| compound | symmetry | theory | undoped conductivity over relaxation time (300 K) [×10¹⁸ per Ω m s] | undoped conductivity over relaxation time (600 K) [×10¹⁸ per Ω m s] | undoped conductivity over relaxation time (900 K) [×10¹⁸ per Ω m s] |
|---|---|---|---|---|---|
| TaAlS4 | P2/m | HSE06+SOC | 4.7e-05 | 0.036 | 0.44 |